First-principles data

amorphous InGaZnO4 (cooled at 3 K/ps), Zn atom (bonded to 4 O; 3.24 Å from the defect) at an O vacancy holding one H (charge -1; as H on metal; the missing O was bonded to 2 In and 1 Ga; nearest metals Ga at 1.5 Å, In at 1.8 Å, In at 2.3 Å, Zn at 3.1 Å and Zn at 3.2 Å)
functional: r2SCAN
remark: such values missed their lab check; a learned potential made the glass; it may ionize in a larger cell; metals trap two of the electrons, and in HSE06 such forms are almost never as stable as charge +1
QCC C_Q for Zn-67: -19.3 MHz
quadrupolar asymmetry: 0.79

a-InZnO (In:Zn = 1:3), Zn atom (bonded to 5 O at 1.96 to 2.34 Å), no defects, quench #4
functional: r2SCAN
remark: such values missed their lab check; a learned potential made the glass
QCC C_Q for Zn-67: -14.0 MHz
quadrupolar asymmetry: 0.25

a-InZnO (In:Zn = 1:5), Zn atom (bonded to 4 O; 3.57 Å from the defect) at an O vacancy holding one H (charge +1; as H on metal; the missing O was bonded to 3 In; nearest metals In at 2.1 Å, In at 2.2 Å, In at 2.9 Å, In at 3.5 Å and Zn at 3.6 Å)
functional: LAK on r²SCAN geometries
remark: such values missed their lab check; a learned potential made the glass
QCC C_Q for Zn-67: 15.9 MHz

In-Ga-Zn oxide (amorphous, 1:3:6 metal atomic ratio), Zn atom (bonded to 4 O; 2.54 Å from the defect) at interstitial H (charge +1; as a hydroxyl; nearest metals Zn at 2.5 Å, Zn at 2.7 Å, In at 2.7 Å, Zn at 2.7 Å and Ga at 2.8 Å)
functional: HSE06 on r²SCAN geometries
remark: such values missed their lab check; a learned potential made the glass; includes a lasting rearrangement of the glass
QCC C_Q for Zn-67: 24.0 MHz

In-Ga-Zn oxide (amorphous, 5:1:6 metal atomic ratio), Zn atom (neighbours O at 1.94, 1.96, 1.98 and 2.06 Å; nearest metal Zn at 2.92 Å; 2.43 Å from the defect) at interstitial H (charge +1; as a hydroxyl; nearest metals Zn at 2.4 Å, Zn at 2.5 Å, In at 2.5 Å, Zn at 2.5 Å and Ga at 2.6 Å)
functional: HSE06 on r²SCAN geometries
remark: such values missed their lab check; a learned potential made the glass; the sign means little, as η is near 1
QCC C_Q for Zn-67: -15.8 MHz
quadrupolar asymmetry: 0.94

In-Ga-Zn oxide (amorphous, 1:1:2 metal atomic ratio), Zn atom (bonded to 4 O; 3.77 Å from the defect) at interstitial H (charge -1; as H on metal; nearest metals Zn at 1.7 Å, In at 1.9 Å, Zn at 3.2 Å, Ga at 3.3 Å and Ga at 3.3 Å)
functional: LAK on r²SCAN geometries
remark: such values missed their lab check; a learned potential made the glass; usually not the lowest form at this charge
QCC C_Q for Zn-67: -24.0 MHz

In-Ga-Zn oxide (amorphous, 2:1:1 metal atomic ratio), Zn atom (bonded to 4 O; 3.30 Å from the defect) at an O vacancy holding two H (charge 0; as two H on metals; the missing O was bonded to 1 In, 1 Ga and 2 Zn; nearest metals In at 1.9 Å, Ga at 2.0 Å, Zn at 2.1 Å, Zn at 2.2 Å and Zn at 3.6 Å)
functional: r2SCAN
remark: such values missed their lab check; a learned potential made the glass
QCC C_Q for Zn-67: 17.6 MHz
quadrupolar asymmetry: 0.77

amorphous In-Ga-Zn oxide (In:Ga:Zn = 1:1:4), Zn atom (bonded to 4 O at 1.90 to 2.05 Å), defect-free, quenched sample 4
functional: LAK on r²SCAN geometries
remark: such values missed their lab check; a learned potential made the glass
QCC C_Q for Zn-67: 18.7 MHz